With HSE06, we obtain for Hf3Sn [Pm-3m] (remark: doubtful) a density of states within about 0.2 eV of the Fermi level of 0.526 states/eV per atom.

With r2SCAN, we obtain for Nb2VMn3 [P4/mmm] (+3% biaxial strain in the (110) plane, other dimensions held) a density of states within about 0.2 eV of the Fermi level of 0.295 states/eV per atom, an energy relative to the unstrained cell of 37.68 meV/atom and a mean in-plane stress, positive in tension of 14.02 GPa.

With PBEsol, we obtain for tetragonal Mg3VRh4 [No. 123] a density of states within about 0.2 eV of the Fermi level of 0.317 states/eV per atom, a shear modulus (Hill average) of 75.87 GPa, a Young's modulus (Hill average) of 195.9 GPa, an elastic constant C11 of 274.1 GPa, an elastic constant C12 of 94.31 GPa and an elastic constant C13 of 113.5 GPa.

With vdW-DF-cx, we obtain for tetragonal V5S4 [No. 87] a density of states within about 0.2 eV of the Fermi level of 0.644 states/eV per atom.

With LDA, we obtain for tetragonal Sc2GaSi2 [No. 127] a density of states within about 0.2 eV of the Fermi level of 0.326 states/eV per atom.

With r2SCAN, we obtain for trigonal RuCoPbO6 [No. 149] (at 8 GPa) a density of states within about 0.2 eV of the Fermi level of 0.320 states/eV per atom, a spin polarisation near the Fermi level of -13.57 % and a largest spin moment on one atom of 1.563 μB.

Calculations on D019 WCo3 (-3% uniaxial strain along [0001]) with r2SCAN+rVV10 yield a density of states within about 0.2 eV of the Fermi level of 0.571 states/eV per atom, a spin polarisation near the Fermi level of -2.28 %, a largest spin moment on one atom of 0.496 μB, an energy relative to the unstrained cell of 11.70 meV/atom and a uniaxial stress, positive in tension of -12.15 GPa.

With OFR2, we obtain for rhombohedral TaNb2Au6 [No. 166] (at 6 GPa) a density of states within about 0.2 eV of the Fermi level of 0.279 states/eV per atom.

Calculations on MoIr [P4/mmm] (on the lattice of VIr) with AM05 yield a density of states within about 0.2 eV of the Fermi level of 0.439 states/eV per atom and a mean Fermi velocity of 8.123 10⁵ m/s.

With r2SCAN, we obtain for Ca2MoInN [P4/mmm] a density of states within about 0.2 eV of the Fermi level of 0.485 states/eV per atom and a spin polarisation near the Fermi level of -53.06 %.

With MVS, we obtain for orthorhombic Cd3SeTe2 [No. 71] a density of states within about 0.2 eV of the Fermi level of 0.074 states/eV per atom.

With N12, we obtain for Sc6RhP2 [P-62m] a density of states within about 0.2 eV of the Fermi level of 1.407 states/eV per atom.

Calculations on orthorhombic CaLaAg4 [No. 44] with r2SCAN yield a density of states within about 0.2 eV of the Fermi level of 0.577 states/eV per atom.

With LDA, we obtain for trigonal PdAuSn2 [No. 164] a density of states within about 0.2 eV of the Fermi level of 0.343 states/eV per atom.

With vdW-DF-C09, we obtain for tetragonal MgYZn2Pb [No. 119] a density of states within about 0.2 eV of the Fermi level of 0.257 states/eV per atom.

With SCAN, we obtain for Pd5Ag3 [Cmmm] (+1.6% uniaxial strain along [010]) a density of states within about 0.2 eV of the Fermi level of 0.751 states/eV per atom.